Computed values

(111)-oriented silicon with its outermost atoms capped 1:1 by OH, Cl atom (in Cl2MoO2; bonded to Mo; one of 2 alike) of reacted MoO2Cl2 (split into Cl2MoO (on O) and O (on Si)), adsorbed at an areal density of 0.87/nm²; HSE06 ΔSCF on r2SCAN+rVV10 geometries (remark: not checked against measurements; an idealized termination; other products may be lower); core-level Cl 2p3/2 binding-energy shift (relative to Cl bonded to Mo in gaseous MoO2Cl2) -4.46 eV
Ni3Si (trinickel silicide) (Pm-3m), Br_{i} migration, at the energy minimum Br displaces one Si atom and sits on its lattice site; r2SCAN + harmonic transition-state theory (remark: not checked against measurements; the small cell strains the interstitial, raising its energy; the small cell strains the saddle, raising its energy; one saddle of the network is mostly a move of host atoms, with an assumed prefactor; most of the impurity would be trapped at vacancies, so a measured diffusivity would be lower; reaching this path from the most stable site may cost more); log10 of the diffusivity in m²/s (100 °C) -17.6; log10 of the diffusivity in m²/s (400 °C) -13.3; log10 of the diffusivity in m²/s (800 °C) -11.3; activation energy of diffusion (Arrhenius slope at 400 °C) 0.71 eV; log10 of the diffusion prefactor D0 in m²/s (400 °C) -7.9
magnesium and tungsten co-doped AlN, hexagonal BN-like polymorph with planarity enforced, 25% and 8.33% of cation sites respectively, fully relaxed, single Al32Mg12W4N48 SQS; HSE06 on r2SCAN+rVV10 geometries (remark: this method missed its lab check; a structure has almost no gap, so the k-mesh may be too coarse); calculated band gap (counting any defect levels) 0.51 eV
bixbyite diindium trioxide (Ia-3), Zr_{In}–O_{i} complex, charge -1, C1 symmetry, local vibrational mode: the 2nd highest of 5; PBEsol at r2SCAN's lattice (remark: its lab check passed, but had no case like this); harmonic wavenumber (80-site cell, one k-point) 685 cm-1
IrCl3* → IrCl2* + Cl* on Ir(111) precovered with 7.8 Si/nm², supercell area of 1.03 nm²; harmonic transition-state theory on RPBE//rev-vdW-DF2 (remark: the surface itself rearranges; a pose with a barely broken bond is lower; an adsorbed state may be short-lived; it may split as it lands; may be too fast, as any rise to the separated fragments isn't counted); log10 of the forward rate constant in s⁻¹ (200 °C) 12.4; log10 of the forward rate constant in s⁻¹ (300 °C) 12.5; log10 of the forward rate constant in s⁻¹ (400 °C) 12.6
rutile (titanium(IV) oxide), point defect Tc_{Ti}, charge state +3; DFT (r2SCAN); Bader charge of O (mean over 5 atoms 1.8 Å from the defect's centre) -0.99 e; Bader charge of O (one atom 2.1 Å from the defect's centre) -1.13 e; Bader charge of Ti (mean over 2 atoms 3.1 Å from the defect's centre) 2.32 e; Bader charge of O (mean over 3 atoms 3.4 Å from the defect's centre) -1.16 e; Bader charge of O (mean over 3 atoms 3.5 Å from the defect's centre) -1.15 e; Bader charge of O (one atom 3.6 Å from the defect's centre) -1.16 e
baddeleyite (zirconium(IV) oxide), Cl_{O}–V_{O} complex, charge +2, spin 1/2, on the O site with 3 Zr at a mean 2.09 Å and the O site with 3 Zr at a mean 2.09 Å, about C1 symmetry, nucleus: Zr with 6 O at 2.03 to 2.28 Å, 3.48 Å from the atom with the most spin; PBEsol on HSE06 geometries (remark: hardly checked against measurements for such a metal; much of the isotropic part may be the PAW potential's error; the isotropic part is numerically unsure by about 3 MHz; the orbital term is left out, and may be large; the isotropic part lacks core polarization); isotropic ⁹¹Zr hyperfine coupling a -57.4 MHz
non-crystalline Ga-Zn oxide of metal composition Ga:Zn = 2:1, O atom (bonded to 2 Ga and 1 Zn at 1.83 to 1.89 Å), quenched sample no. 5, free of defects; HSE06 on r2SCAN geometries (remark: such values missed their lab check; a learned potential made the glass); quadrupole coupling C_Q of ¹⁷O 6.23 MHz
Al3Ir (P63/mmc), free-standing 0.82 nm diameter [0001] nanowire, 27 atoms per repeat, as Al20Ir7; RPBE on rescaled r2SCAN geometries (remark: partly reconstructed from the ideal cut); density of states at the Fermi level 0.313 states/(eV atom)
transition state of the gas-phase ligand exchange Ir(Me-amd)(CO)2 + Si2H6 → IrH(CO)2 + CH3NC(CH3)N(CH3)SiH2SiH3, singlet path, step 1 of 2; Me-amd: N,N'-dimethylacetamidinate; ωB97X-D3(BJ); Ir-N distance (bond that the reaction breaks) 2.09 Å; Ir-N Mayer bond order (bond that the reaction breaks) 0.91; Si-H distance (bond that the reaction breaks) 1.60 Å; Si-H Mayer bond order (bond that the reaction breaks) 0.71; Ir-H distance (bond that the reaction forms) 1.79 Å; Ir-H Mayer bond order (bond that the reaction forms) 0.27
Hf(NH3)Cl* dissociation into HfCl* and NH3* on the Hf/N-terminated HfN(100) surface; RPBE//rev-vdW-DF2 (remark: the saddle is mainly another motion than the bond's breaking); activation barrier from the adsorbed reactant 0.48 eV
β-trisilicon tetranitride, Hf_{Si}–Si_{N} complex, lowest-energy structure taken separately for each charge; DD-r2SCAN (remark: the supercell may bias an open shell's anisotropy; not checked against measurements); slope of the formation energy with tensile biaxial strain in the (001) plane (charge 0) -396 meV/%; slope of the formation energy with tensile strain under uniaxial stress along [100] (charge 0, minimum over orientations) -190 meV/%; slope of the formation energy with tensile strain under uniaxial stress along [100] (charge 0, maximum over orientations) 9 meV/%
P21/c monoclinic phase of ZrO2 with Ba dopants at 6.25% of cation sites and charge-neutralizing O vacancies at 3.12% of sites, epitaxially strained to the (111) plane of the polar phase at -2% biaxial strain, in its own lowest-energy orientation, single Zr30Ba2O62 SQS; HSE06 on r2SCAN+rVV10 geometries (remark: not checked against measurements); energy relative to the polar Pca21 film 20.0 meV per formula unit
polar orthorhombic (Pca21) ZrO2 with Mg on 3.12% of the cation sites, compensating vacancies on 1.56% of the O sites and uncompensated vacancies on 1.56% of the O sites, stress-free, one quasi-random Zr31MgO62 cell; r2SCAN+rVV10; volume per cation site 33.80 Å³; mean polar displacement of the anions from their fluorite sites 0.275 Å
Ge(110), with one F on each top Ge atom, etch step H(g) → H (on the site's own Ge), with the surface's Ge-Ge parted (the first reaction of H• near the Ge-Ge back bond of (*Ge)(*GeF)GeF2; once the site has reacted with 1 F2), 1.36 nm² cell; RPBE//r2SCAN+rVV10 (remark: not checked against measurements); reaction energy (from the separated reactants to the product) -1.19 eV
loss of one H atom from adsorbed HCHO to the Ru(0001) surface, leaving HCO* and H*, at a C2H5 precoverage of 5.9 per nm², supercell area of 1.02 nm²; r2SCAN+rVV10//rev-vdW-DF2 (remark: the same calculation in rev-vdW-DF2 missed its lab check on clean surfaces' barriers; the layer rearranges into a higher form than its reference, and a lower one may exist; an adsorbed state may be short-lived); reverse activation barrier from the separately adsorbed products 0.63 eV